Relaxed structures from a DFT study of an ordered monolayer of the carboxylic acid C5H10O2 (R-COOH → RCOO* + H*, R = butyl, H* on a surface anion) on bare hexagonal La2O3(0001)

They can include metastable forms, forms that only their symmetry keeps from distorting, and reference structures, such as a clean host or a free molecule. Many lattices were held, and may come from another functional. Learned potentials proposed many of the starting structures, and made any amorphous part.

A slab (10 C, 20 H, 12 La and 22 O atoms), relaxed in rev-vdW-DF2 with the first 15 atoms held:
64
Lattice="-5.893 -3.4023 0 0 -6.8046 0 0 0 36" pbc="T T F"
O -1.966 -5.671 1
O -3.93 -2.269 1
O -0.001 -2.269 1
La -3.93 -4.537 1.603
La -0.001 -4.537 1.603
La -1.965 -1.135 1.603
O -3.931 -6.804 3.106
O -0.002 -6.804 3.106
O -1.966 -3.402 3.106
La -1.969 -5.674 4.585
La -3.933 -2.271 4.585
La -0.005 -2.271 4.585
O -3.933 -4.539 5.241
O -0.004 -4.539 5.241
O -1.968 -1.137 5.241
O -3.997 -9.086 7.039
O -1.957 -5.611 7.044
O -5.854 -5.718 7.074
La -0.009 -4.556 7.718
La -3.931 -4.523 7.724
La -1.954 -1.169 7.692
O -3.544 -6.718 9.026
O -2.247 -3.173 9.341
O -0.319 -0.2 9.347
H -4.274 -6.986 9.659
O -5.639 -7.724 10.261
La -1.887 -5.517 10.715
La -0.304 -2.129 10.921
O -4.06 -4.814 10.999
La -4.06 -2.545 10.977
O -2.426 -7.724 11.68
O -1.866 -3.702 12.446
O -0.22 -6.472 12.572
H -2.44 -7.646 12.655
O -0.05 -2.802 13.381
C -1.163 -3.389 13.492
C -5.394 -9.701 13.649
O -4.305 -9.068 13.605
H -2.213 -5.719 14.25
H -3.599 -4.675 14.379
H -5.532 -4.624 14.817
C -1.728 -3.704 14.85
H -1.068 -7.045 14.91
C -2.65 -4.92 14.872
C -5.863 -3.575 14.921
H -2.29 -2.802 15.163
H -0.886 -3.81 15.552
H -3.193 -7.536 15.777
H -4.67 -6.581 15.799
C -5.362 -9.793 16.236
H -4.263 -2.916 16.214
C -3.706 -6.72 16.313
C -2.882 -5.439 16.289
H -5.717 -8.756 16.351
H -1.91 -5.61 16.777
H -3.371 -4.658 16.893
H -3.904 -7.065 17.342
H -5.426 -4.842 17.358
C -5.806 -3.81 17.45
H -1.013 -7.306 17.456
C -5.334 -3.194 18.766
H -4.235 -3.111 18.793
H -5.744 -8.983 18.894
H -5.647 -3.794 19.634

A slab (10 C, 20 H, 12 La and 22 O atoms), relaxed in rev-vdW-DF2 with the first 15 atoms held:
64
Lattice="-5.893 -3.4023 0 0 -6.8046 0 0 0 36" pbc="T T F"
O -1.966 -5.671 1
O -3.93 -2.269 1
O -0.001 -2.269 1
La -3.93 -4.537 1.603
La -0.001 -4.537 1.603
La -1.965 -1.135 1.603
O -3.931 -6.804 3.106
O -0.002 -6.804 3.106
O -1.966 -3.402 3.106
La -1.969 -5.674 4.585
La -3.933 -2.271 4.585
La -0.005 -2.271 4.585
O -3.933 -4.539 5.241
O -0.004 -4.539 5.241
O -1.968 -1.137 5.241
O -3.934 -8.989 7.042
O -0.071 -2.303 7.049
O -1.906 -5.715 7.082
La -3.908 -4.56 7.678
La -0.002 -4.536 7.749
La -1.971 -1.158 7.725
O -5.509 -3.425 9.034
O -2.343 -3.489 9.314
O -4.138 -6.465 9.351
H -0.38 -6.925 9.671
O -1.749 -7.66 10.306
La -3.861 -8.902 10.716
O -0.154 -4.746 10.672
La -0.095 -2.457 10.847
La -2.3 -5.466 10.93
O -4.446 -4.277 11.77
O -1.991 -3.053 12.391
O -3.993 -7.115 12.57
H -4.208 -4.094 12.727
O -2.086 -6.221 13.334
C -3.194 -6.792 13.551
C -2.244 -3.118 13.682
O -3.334 -3.525 14.132
H -0.185 -2.928 14.117
H -1.132 -1.496 14.456
C -1.134 -2.598 14.573
C -3.601 -7.137 14.965
H -3.427 -8.219 15.094
H -4.691 -7.04 15.052
H -1.802 -6.323 15.838
C -2.886 -6.334 16.048
H -3.205 -5.279 15.986
C -1.224 -2.985 16.049
H -0.885 -4.03 16.177
H -2.286 -2.982 16.355
H -5.255 -5.459 16.654
H -0.757 -1.023 16.826
C -0.418 -2.062 16.965
C -3.147 -6.889 17.447
H -2.782 -7.927 17.503
H -4.231 -6.957 17.625
H -1.409 -5.987 18.41
C -0.535 -2.449 18.439
C -2.502 -6.048 18.546
H -2.893 -5.016 18.532
H -0.216 -3.491 18.608
H -1.577 -2.373 18.79
H -5.81 -5.202 19.08
H -2.693 -6.467 19.546

A slab (10 C, 20 H, 12 La and 22 O atoms), relaxed in rev-vdW-DF2 with the first 15 atoms held:
64
Lattice="-5.893 -3.4023 0 0 -6.8046 0 0 0 36" pbc="T T F"
O -1.966 -5.671 1
O -3.93 -2.269 1
O -0.001 -2.269 1
La -3.93 -4.537 1.603
La -0.001 -4.537 1.603
La -1.965 -1.135 1.603
O -3.931 -6.804 3.106
O -0.002 -6.804 3.106
O -1.966 -3.402 3.106
La -1.969 -5.674 4.585
La -3.933 -2.271 4.585
La -0.005 -2.271 4.585
O -3.933 -4.539 5.241
O -0.004 -4.539 5.241
O -1.968 -1.137 5.241
O -1.906 -5.695 7.066
O -3.887 -2.322 7.075
O -0.08 -2.217 7.09
La -5.817 -7.895 7.685
La -3.919 -4.629 7.699
La -2.077 -7.882 7.81
O -4.035 -6.75 8.876
O -1.089 -4.269 9.828
O -4.693 -3.778 9.909
O -1.473 -1.392 10.251
La -5.22 -6.057 10.754
La -0.823 -6.155 11.184
La -2.91 -3.028 11.243
O -4.646 -8.239 11.751
O -3.05 -5.502 11.876
H -4.551 -7.944 12.686
O -0.954 -3.307 12.706
H -3.31 -5.524 12.824
O -3.964 -3.475 13.51
O -0.309 -0.191 13.466
C -0.356 -3.375 13.868
O -5.035 -6.479 13.99
C -5.087 -3.525 14.099
H -2.238 -3.824 14.739
H -0.994 -5.035 14.967
C -1.177 -3.943 15.001
H -4.566 -8.159 15.616
C -5.075 -3.464 15.618
H -3.196 -2.415 15.776
H -0.218 -6.819 15.991
H -4.646 -4.42 15.974
C -4.232 -9.082 16.116
C -0.886 -3.414 16.403
H -1.215 -2.362 16.478
H -5.696 -6.803 16.593
H -2.68 -4.283 17.236
H -1.274 -5.313 17.354
C -1.6 -4.263 17.459
C -4.25 -8.877 17.631
H -3.837 -6.729 17.596
H -2.386 -7.736 17.732
H -5.286 -8.767 17.98
C -3.437 -7.65 18.053
H -3.866 -2.969 18.144
C -1.37 -3.791 18.894
H -1.712 -2.756 19.037
H -3.443 -7.512 19.146
H -0.301 -3.818 19.158
H -1.908 -4.426 19.616

A slab (10 C, 20 H, 12 La and 22 O atoms), relaxed in rev-vdW-DF2 with the first 15 atoms held:
64
Lattice="-5.893 -3.4023 0 0 -6.8046 0 0 0 36" pbc="T T F"
O -1.966 -5.671 1
O -3.93 -2.269 1
O -0.001 -2.269 1
La -3.93 -4.537 1.603
La -0.001 -4.537 1.603
La -1.965 -1.135 1.603
O -3.931 -6.804 3.106
O -0.002 -6.804 3.106
O -1.966 -3.402 3.106
La -1.969 -5.674 4.585
La -3.933 -2.271 4.585
La -0.005 -2.271 4.585
O -3.933 -4.539 5.241
O -0.004 -4.539 5.241
O -1.968 -1.137 5.241
O -3.919 -9.048 7.048
O -1.935 -5.717 7.055
O -0.057 -2.255 7.054
La -1.999 -7.951 7.69
La -3.898 -4.579 7.734
La -0.004 -4.516 7.718
O -5.446 -3.244 9.137
O -4.302 -6.639 9.317
O -2.161 -3.72 9.425
H -0.377 -6.962 9.621
O -1.738 -7.69 10.13
La -3.833 -8.906 10.8
La -0.079 -2.463 10.893
La -2.116 -5.567 11.115
O -0.07 -4.731 11.317
O -4.199 -4.334 11.698
O -3.706 -7.023 12.489
H -4.233 -4.458 12.683
O -2.01 -2.785 12.65
O -0.896 -0.867 12.96
C -1.509 -1.87 13.434
C -4.203 -6.809 13.69
H -5.866 -8.08 13.895
H -4.347 -8.923 14.012
O -4.192 -5.679 14.219
C -4.859 -8.006 14.35
C -1.599 -2.039 14.935
H -1.709 -4.195 15.043
H -3.269 -3.427 15.025
H -2.117 -7.944 15.321
H -0.561 -1.942 15.302
C -2.255 -3.322 15.437
C -4.957 -7.966 15.871
H -0.782 -5.861 15.999
H -5.145 -3.307 16.024
H -5.491 -7.055 16.184
H -3.948 -7.874 16.31
C -5.654 -9.214 16.416
C -2.316 -3.401 16.965
H -2.515 -5.573 17.133
H -4.057 -4.715 17.106
H -1.293 -3.351 17.379
H -2.829 -2.505 17.356
C -3.023 -4.659 17.476
C -5.711 -9.279 17.943
H -0.343 -6.784 18.285
H -4.702 -9.296 18.382
H -0.345 -5.008 18.365
H -3.052 -4.685 18.577

A slab (10 C, 20 H, 16 La and 28 O atoms), relaxed in rev-vdW-DF2 with the first 20 atoms held:
74
Lattice="3.9286 6.8046 0 -3.9286 6.8046 0 0 0 36" pbc="T T F"
O -0.001 4.536 1
O -1.966 7.938 1
O 1.963 7.938 1
O -0.001 11.341 1
La -0.001 2.267 1.603
La -1.965 5.67 1.603
La 1.963 5.67 1.603
La -0.001 9.072 1.603
O 1.962 3.402 3.106
O -0.002 6.805 3.106
O 3.926 6.805 3.106
O 1.962 10.207 3.106
La -0.005 4.533 4.585
La -1.969 7.936 4.585
La 1.96 7.936 4.585
La -0.005 11.338 4.585
O -0.004 2.265 5.241
O -1.969 5.668 5.241
O 1.96 5.668 5.241
O -0.004 9.07 5.241
O -1.975 7.908 6.961
O 1.954 7.907 6.961
O -0.002 4.579 7.24
O -0.003 11.385 7.248
La -0.008 2.217 7.71
La -0.008 9.021 7.709
La -1.959 5.75 7.757
La 1.966 5.75 7.761
O 0.019 7.188 9.247
O 0.013 0.382 9.251
O -2.063 9.691 9.388
O 1.868 9.692 9.389
O -1.871 5.474 10.275
O 2.053 5.468 10.288
La 0.085 4.356 10.69
La -2.029 7.756 10.721
La 1.899 7.754 10.723
La 0.091 11.163 10.677
O -0.108 2.172 11.775
O -0.113 8.99 11.774
O -3.483 6.224 12.565
O 0.445 6.249 12.568
H 0.068 2.336 12.722
H 0.074 9.131 12.722
O 1.364 4.252 12.999
O 1.43 11.056 12.965
C -2.783 5.441 13.314
C 1.119 5.455 13.329
H -1.339 7.75 13.941
H 2.581 7.763 13.944
H -3.006 7.993 14.488
H 0.918 8.01 14.503
C -2.294 5.955 14.657
C 1.626 5.971 14.665
C -2.067 7.464 14.724
C 1.857 7.478 14.731
H -1.377 5.402 14.913
H 2.545 5.415 14.908
H -0.599 2.952 15.339
H -0.595 9.744 15.34
H -3.048 5.652 15.411
H 0.882 5.666 15.429
H 1.7 3.186 15.975
H 1.705 10.001 15.998
C -1.287 2.637 16.142
C -1.545 7.926 16.085
C 2.389 7.935 16.09
C -1.294 9.432 16.135
H -0.613 7.38 16.322
H 3.322 7.388 16.318
H -2.268 7.642 16.872
H 1.671 7.649 16.881
H -0.849 2.943 17.106
H -0.87 9.742 17.103

A slab (10 C, 20 H, 16 La and 28 O atoms), relaxed in rev-vdW-DF2 with the first 20 atoms held:
74
Lattice="-7.8573 0 0 0 -6.8046 0 0 0 36" pbc="T T F"
O -5.894 -5.671 1
O -1.966 -5.671 1
O -3.93 -2.268 1
O -0.001 -2.268 1
La -3.93 -4.537 1.603
La -0.001 -4.537 1.603
La -5.894 -1.135 1.603
La -1.965 -1.135 1.603
O -5.895 -3.402 3.106
O -1.966 -3.402 3.106
O -3.931 0 3.106
O -0.002 0 3.106
La -5.898 -5.674 4.585
La -1.969 -5.674 4.585
La -3.933 -2.271 4.585
La -0.005 -2.271 4.585
O -3.933 -4.539 5.241
O -0.004 -4.539 5.241
O -5.897 -1.137 5.241
O -1.969 -1.137 5.241
O -3.94 -2.299 6.962
O -0.01 -2.298 6.961
O -5.895 -5.624 7.244
O -1.967 -5.625 7.239
La -5.901 -1.182 7.709
La -1.973 -1.183 7.709
La -7.856 -4.456 7.762
La -3.925 -4.457 7.762
O -1.941 -3.021 9.245
O -5.873 -3.011 9.253
O -4.022 -0.508 9.384
O -0.103 -0.508 9.385
O -7.761 -4.731 10.285
O -3.835 -4.73 10.285
La -5.798 -5.842 10.69
La -1.87 -5.843 10.688
La -3.995 -2.444 10.719
La -0.064 -2.445 10.718
O -6.002 -1.214 11.774
O -2.075 -1.215 11.773
O -1.527 -3.954 12.56
O -5.455 -3.949 12.56
H -5.816 -1.079 12.724
H -1.885 -1.076 12.722
O -4.512 -5.932 13
O -0.582 -5.937 12.996
C -4.776 -4.734 13.328
C -0.848 -4.739 13.326
H -7.254 -2.43 13.932
H -3.333 -2.42 13.93
H -4.999 -2.167 14.476
H -1.063 -2.173 14.473
C -4.292 -4.204 14.667
C -0.362 -4.212 14.666
C -4.061 -2.695 14.717
C -0.127 -2.704 14.717
H -7.307 -4.768 14.932
H -3.378 -4.758 14.934
H -6.514 -0.415 15.315
H -2.593 -0.403 15.306
H -5.05 -4.496 15.421
H -1.121 -4.502 15.42
H -4.227 -0.155 15.938
H -0.295 -0.166 15.937
C -7.464 -2.228 16.074
C -3.538 -2.217 16.072
C -7.217 -0.72 16.109
C -3.291 -0.709 16.105
H -6.532 -2.769 16.318
H -2.606 -2.758 16.315
H -4.261 -2.493 16.862
H -0.331 -2.506 16.863
H -6.799 -0.399 17.077
H -2.868 -0.387 17.07

A slab (10 C, 20 H, 16 La and 28 O atoms), relaxed in rev-vdW-DF2 with the first 20 atoms held:
74
Lattice="3.9286 6.8046 0 -3.9286 6.8046 0 0 0 36" pbc="T T F"
O -0.001 4.536 1
O -1.966 7.938 1
O 1.963 7.938 1
O -0.001 11.341 1
La -0.001 2.267 1.603
La -1.965 5.67 1.603
La 1.963 5.67 1.603
La -0.001 9.072 1.603
O 1.962 3.402 3.106
O -0.002 6.805 3.106
O 3.926 6.805 3.106
O 1.962 10.207 3.106
La -0.005 4.533 4.585
La -1.969 7.936 4.585
La 1.96 7.936 4.585
La -0.005 11.338 4.585
O -0.004 2.265 5.241
O -1.969 5.668 5.241
O 1.96 5.668 5.241
O -0.004 9.07 5.241
O -1.974 7.91 6.961
O 1.955 7.906 6.961
O -0.001 4.577 7.222
O -0.004 11.387 7.275
La -0.01 2.218 7.717
La -1.95 5.751 7.749
La -0.006 9.02 7.705
La 1.955 5.751 7.772
O 0.04 7.198 9.237
O -0.006 0.371 9.265
O -2.073 9.681 9.382
O 1.888 9.696 9.399
O -1.858 5.494 10.243
O 2.031 5.445 10.325
La 0.106 11.173 10.631
La 0.056 4.343 10.737
La 1.899 7.744 10.732
La -2.025 7.764 10.718
O -0.088 2.13 11.787
O -0.124 9.031 11.774
O -3.486 6.147 12.558
O 0.45 6.32 12.573
H 0.054 2.353 12.728
H 0.093 9.111 12.722
O -2.322 4.256 12.871
O 1.136 4.258 13.113
C -2.708 5.401 13.269
C 1.035 5.497 13.376
H -1.324 7.725 13.914
H 2.571 7.8 13.947
H -3.001 7.942 14.441
H 0.918 8.056 14.528
C -2.258 5.917 14.626
C 1.615 6.014 14.68
C -2.056 7.431 14.69
C 1.857 7.517 14.743
H -1.34 5.378 14.906
H 2.547 5.454 14.868
H -0.597 2.99 15.335
H -0.574 9.718 15.312
H -3.028 5.61 15.361
H 0.919 5.703 15.485
H 1.695 3.17 15.869
H 1.721 10.034 16.035
C -1.554 7.913 16.052
C 2.407 7.97 16.096
C -1.307 9.421 16.082
C -1.267 2.67 16.152
H -0.624 7.374 16.312
H 3.341 7.419 16.31
H -2.288 7.639 16.833
H 1.697 7.681 16.894
H -0.809 2.971 17.108
H -0.923 9.751 17.061

A slab (10 C, 20 H, 20 La and 34 O atoms), relaxed in rev-vdW-DF2 with the first 25 atoms held:
84
Lattice="-9.8216 3.4023 0 0 -6.8046 0 0 0 36" pbc="T T F"
O -1.966 -5.671 1
O -7.859 -2.269 1
O -3.93 -2.269 1
O -0.001 -2.269 1
O -5.894 1.134 1
La -3.93 -4.537 1.603
La -0.001 -4.537 1.603
La -5.894 -1.135 1.603
La -1.965 -1.135 1.603
La -7.858 2.267 1.603
O -5.895 -3.402 3.106
O -1.966 -3.402 3.106
O -7.859 0 3.106
O -3.931 0 3.106
O -0.002 0 3.106
La -1.969 -5.674 4.585
La -7.862 -2.271 4.585
La -3.933 -2.271 4.585
La -0.005 -2.271 4.585
La -5.898 1.131 4.585
O -3.933 -4.539 5.241
O -0.004 -4.539 5.241
O -5.897 -1.137 5.241
O -1.968 -1.137 5.241
O -7.861 2.265 5.241
O -0.027 -2.3 6.998
O -5.869 1.106 7.008
O -1.899 -5.674 7.113
O -4.001 -2.25 7.051
O -7.856 -2.227 7.195
La -3.913 -4.528 7.704
La -1.983 -1.178 7.706
La -7.863 2.234 7.695
La -9.803 -1.084 7.757
La -5.912 -1.081 7.758
O -7.865 0.49 9.19
O -2.347 -3.317 9.309
O -5.639 -3.877 9.41
O -0.15 -0.484 9.404
O -3.628 0.007 9.36
O -9.78 -1.258 10.241
O -6.079 -1.27 10.248
La -1.886 -5.818 10.646
La -4.042 -2.327 10.728
La -5.921 1.04 10.746
La -9.656 1.029 10.768
La -7.89 -2.484 11.001
O -7.791 2.115 11.602
O -1.957 -1.314 11.748
O -3.728 -4.572 11.814
H -3.921 -4.781 12.749
H -1.911 -1.047 12.687
O -4.742 -0.451 12.675
O -0.339 -5.961 12.799
O -5.843 -2.396 12.872
O -8.725 -0.83 12.874
C -5.532 -1.238 13.316
C -9.687 -1.515 13.373
H -1.732 -2.956 13.771
H -7.013 1.018 13.794
H -0.155 -2.344 14.323
C -0.991 -3.016 14.593
C -6.103 -0.759 14.639
H -5.454 1.314 14.588
C -0.479 -4.456 14.68
C -6.398 0.743 14.671
H -7.011 -1.343 14.847
H -1.301 -5.138 14.947
H -8.129 -3.921 15.004
H -2.885 -0.985 14.955
H -5.368 -1.021 15.425
H -9.528 -1.13 15.468
H -1.302 -0.416 15.535
H -6.614 -3.516 15.831
C -2.142 -1.09 15.766
C -7.517 -4.144 15.895
C -1.648 -2.531 15.884
C -7.144 1.178 15.933
H -8.06 0.568 16.039
H -2.489 -3.202 16.142
H -0.922 -2.61 16.715
H -2.614 -0.739 16.698
H -8.082 -3.841 16.791
H -6.529 0.963 16.827

A slab (10 C, 20 H, 20 La and 34 O atoms), relaxed in rev-vdW-DF2 with the first 25 atoms held:
84
Lattice="-9.8216 3.4023 0 0 -6.8046 0 0 0 36" pbc="T T F"
O -1.966 -5.671 1
O -7.859 -2.269 1
O -3.93 -2.269 1
O -0.001 -2.269 1
O -5.894 1.134 1
La -3.93 -4.537 1.603
La -0.001 -4.537 1.603
La -5.894 -1.135 1.603
La -1.965 -1.135 1.603
La -7.858 2.267 1.603
O -5.895 -3.402 3.106
O -1.966 -3.402 3.106
O -7.859 0 3.106
O -3.931 0 3.106
O -0.002 0 3.106
La -1.969 -5.674 4.585
La -7.862 -2.271 4.585
La -3.933 -2.271 4.585
La -0.005 -2.271 4.585
La -5.898 1.131 4.585
O -3.933 -4.539 5.241
O -0.004 -4.539 5.241
O -5.897 -1.137 5.241
O -1.968 -1.137 5.241
O -7.861 2.265 5.241
O -3.971 -2.309 6.988
O -9.735 1.054 7.005
O -7.902 -2.233 7.072
O -5.875 1.195 7.061
O -1.985 -5.643 7.188
La -3.958 -4.49 7.728
La -0.025 -4.533 7.738
La -1.931 -1.215 7.687
La -5.878 -1.102 7.718
La -7.861 2.296 7.723
O -2.041 -3.155 9.176
O -0.013 -0.484 9.229
O -6.105 -2.935 9.296
O -3.713 -0.451 9.303
O -7.485 0.19 9.452
O -4.179 -4.676 10.348
O -0.038 -4.661 10.308
La -2.094 -5.71 10.555
La -3.821 -2.388 10.626
La -9.715 1.067 10.749
La -7.829 -2.273 10.772
La -6.062 1.058 11.098
O -7.886 2.384 11.518
O -1.818 -1.071 11.679
O -5.687 -1.393 11.88
O -2.367 -3.768 12.458
H -2.011 -1.028 12.636
O -8.345 -0.361 12.559
H -5.705 -1.134 12.824
O -3.21 1.02 12.946
C -2.916 -4.594 13.285
C -7.761 0.038 13.644
O -6.621 0.586 13.652
H -9.29 2.295 13.801
H -3.29 -2.014 14.202
H -4.87 -2.813 14.335
H -0.843 -2.083 14.36
C -3.187 -4.124 14.7
C -0.02 -1.427 14.706
H -1.251 0.381 14.749
C -3.862 -2.755 14.792
H -9.389 -0.786 14.763
C -8.496 -0.171 14.956
H -3.79 -4.888 15.213
H -2.206 -4.077 15.214
C -0.597 -0.203 15.416
H -7.831 -0.726 15.639
C -8.904 1.162 15.599
H -9.613 -2.943 15.772
H -3.932 -0.145 15.756
H -7.997 1.751 15.824
H -5.567 -0.8 15.885
C -3.981 -2.262 16.234
C -4.558 -0.851 16.323
H -1.196 -0.499 16.294
H -9.399 0.951 16.565
H -2.977 -2.284 16.699
H -4.602 -2.97 16.814
H -4.619 -0.5 17.364

A slab (10 C, 20 H, 20 La and 34 O atoms), relaxed in rev-vdW-DF2 with the first 25 atoms held:
84
Lattice="-9.8216 3.4023 0 0 -6.8046 0 0 0 36" pbc="T T F"
O -1.966 -5.671 1
O -7.859 -2.269 1
O -3.93 -2.269 1
O -0.001 -2.269 1
O -5.894 1.134 1
La -3.93 -4.537 1.603
La -0.001 -4.537 1.603
La -5.894 -1.135 1.603
La -1.965 -1.135 1.603
La -7.858 2.267 1.603
O -5.895 -3.402 3.106
O -1.966 -3.402 3.106
O -7.859 0 3.106
O -3.931 0 3.106
O -0.002 0 3.106
La -1.969 -5.674 4.585
La -7.862 -2.271 4.585
La -3.933 -2.271 4.585
La -0.005 -2.271 4.585
La -5.898 1.131 4.585
O -3.933 -4.539 5.241
O -0.004 -4.539 5.241
O -5.897 -1.137 5.241
O -1.968 -1.137 5.241
O -7.861 2.265 5.241
O -0.011 -2.293 6.991
O -3.999 -2.217 7.047
O -5.845 1.082 7.007
O -1.911 -5.657 7.067
O -7.887 -2.261 7.268
La -3.889 -4.507 7.699
La -5.935 -1.104 7.729
La -1.947 -1.146 7.717
La -7.839 2.181 7.693
La -0.04 -4.467 7.784
O -2.3 -3.156 9.163
O -7.875 0.338 9.163
O -5.634 -3.904 9.343
O -3.477 0.038 9.488
O -9.806 2.912 9.451
O -0.14 -4.655 10.291
O -5.987 -1.294 10.274
La -3.933 -2.281 10.621
La -7.943 -2.502 10.658
La -9.549 1.001 10.817
La -5.854 1.019 10.755
La -1.889 -5.919 10.978
O -7.662 2.184 11.531
O -3.842 -4.431 11.777
O -1.819 -1.517 11.822
O -4.528 -0.495 12.555
H -3.698 -4.544 12.738
O -9.665 -2.653 12.726
O -8.327 -0.85 12.68
H -1.893 -1.248 12.761
C -9.163 -1.619 13.287
C -3.983 0.051 13.588
O -2.813 0.547 13.575
H -6.479 1.16 13.765
H -1.606 -3.71 13.997
H -0.241 -2.586 14.228
H -5.288 -4.517 14.455
C -5.842 1.346 14.649
C -0.751 -3.469 14.66
C -9.606 -1.258 14.686
H -8.34 2.534 14.728
C -4.844 0.189 14.83
H -5.407 -0.748 14.985
H -0.284 -5.533 15.133
H -8.719 -0.999 15.289
H -3.179 -2.275 15.403
H -7.204 -3.151 15.51
C -7.74 -4.108 15.639
H -1.879 -1.073 15.577
H -4.2 0.373 15.704
C -6.754 1.55 15.858
C -2.306 -1.99 16.016
H -7.307 0.611 16.049
C -1.283 -3.122 16.05
H -1.738 -4.027 16.494
H -8.429 2.812 16.492
H -0.434 -2.847 16.703
H -6.143 1.738 16.76
H -2.675 -1.744 17.024

A slab (10 C, 20 H, 20 La and 34 O atoms), relaxed in rev-vdW-DF2 with the first 25 atoms held:
84
Lattice="-9.8216 3.4023 0 0 -6.8046 0 0 0 36" pbc="T T F"
O -1.966 -5.671 1
O -7.859 -2.269 1
O -3.93 -2.269 1
O -0.001 -2.269 1
O -5.894 1.134 1
La -3.93 -4.537 1.603
La -0.001 -4.537 1.603
La -5.894 -1.135 1.603
La -1.965 -1.135 1.603
La -7.858 2.267 1.603
O -5.895 -3.402 3.106
O -1.966 -3.402 3.106
O -7.859 0 3.106
O -3.931 0 3.106
O -0.002 0 3.106
La -1.969 -5.674 4.585
La -7.862 -2.271 4.585
La -3.933 -2.271 4.585
La -0.005 -2.271 4.585
La -5.898 1.131 4.585
O -3.933 -4.539 5.241
O -0.004 -4.539 5.241
O -5.897 -1.137 5.241
O -1.968 -1.137 5.241
O -7.861 2.265 5.241
O -3.979 -2.311 6.988
O -9.781 1.108 7.002
O -1.97 -5.635 7.137
O -7.926 -2.255 7.087
O -5.83 1.143 7.1
La -5.907 -1.151 7.69
La -1.972 -1.172 7.675
La -7.843 2.267 7.7
La -3.883 -4.497 7.764
La -0.051 -4.482 7.755
O -2.032 -3.008 9.04
O -6.152 -3.341 9.337
O -4.029 -0.434 9.333
O -7.575 0.024 9.358
O -9.615 2.925 9.403
O -0.202 -4.682 10.254
O -3.785 -4.706 10.482
La -3.83 -2.387 10.638
La -0.003 -2.396 10.737
La -7.959 -2.303 10.688
La -5.821 1.061 10.677
La -1.929 -6.006 11.054
O -1.945 -1.467 11.592
O -5.838 -1.258 11.727
O -7.778 2.24 11.696
O -8.622 -0.497 12.619
H -5.914 -1.024 12.673
H -7.701 2.134 12.665
O -9.667 -2.467 12.809
O -5.243 1.57 13.097
O -2.999 -5.428 13.206
C -9.388 -1.303 13.266
C -4.099 -4.854 13.507
H -3.317 -2.907 13.829
H -5.936 -2.829 13.861
H -0.907 -2.321 13.974
C -3.989 -3.605 14.374
C -0.148 -4.259 14.591
H -4.416 -0.921 14.585
H -9.069 1.113 14.583
H -1.131 -4.745 14.696
H -6.914 -0.566 14.739
C -5.286 -2.896 14.752
C -0.241 -2.742 14.754
H -3.411 -3.881 15.275
C -5.02 -1.495 15.315
H -9.323 -1.287 15.38
H -5.849 -3.502 15.486
H -1.602 -0.415 15.475
C -6.297 -0.721 15.641
C -0.755 -2.315 16.13
H -6.071 0.276 16.052
H -9.76 3.105 16.082
H -4.392 -1.58 16.221
C -0.907 -0.799 16.241
H -1.726 -2.803 16.33
H -6.91 -1.262 16.382
H -0.062 -2.686 16.908
H -1.286 -0.498 17.231
